Computed values

| crystal | space group | method | remark | result |
|---|---|---|---|---|
| Cu4O(PO4)2 | Pnma | r²SCAN | - | theoretical minimum direct band gap 1.16 eV |
| triclinic Li2PaSnCl8 | P-1 | HSE06 | - | theoretical minimum direct band gap 3.30 eV |
| Cs2LiHfSb2 | Ibam | r2SCAN+rVV10 | - | theoretical minimum direct band gap 0.30 eV; theoretical Eg (with SOC) 0.26 eV |
| tetragonal KSn | I4_1/acd | r²SCAN | - | theoretical minimum direct band gap 1.16 eV; theoretical Eg (with SOC) 1.08 eV |
| triclinic AuSeO4 | P-1 | HSE06 | - | theoretical minimum direct band gap 1.11 eV; theoretical Eg (with SOC) 0.98 eV; theoretical minimum vertical band gap in the presence of SOC 1.02 eV |
| monoclinic C12H20N2O | P2_1 | HSE06 | - | theoretical minimum direct band gap 4.26 eV; theoretical Eg (with SOC) 4.23 eV |
| trigonal HoAl3Cl12 | P3_112 | r2SCAN+rVV10 | 4f levels left out | theoretical minimum direct band gap 4.78 eV |
| triclinic C19H16N2O2 | P-1 | HSE06 | - | theoretical minimum direct band gap 3.50 eV; theoretical Eg (with SOC) 3.48 eV |
| monoclinic K3UPu2S6 | C2/m | HSE06 | - | theoretical minimum direct band gap 0.78 eV |
| cubic RbNa3Ca4Br12 | Im-3 | HSE06 | - | theoretical minimum direct band gap 5.70 eV; theoretical Eg (with SOC) 5.53 eV; theoretical minimum vertical band gap in the presence of SOC 5.53 eV |
| monoclinic C2H7BaO8P | P2_1/c | HSE06 | - | theoretical minimum direct band gap 6.90 eV; theoretical Eg (with SOC) 6.81 eV |
| rhombohedral FrCeS2 | R-3m | r2SCAN+rVV10 | - | theoretical minimum direct band gap 0.65 eV; theoretical Eg (with SOC) 0.61 eV |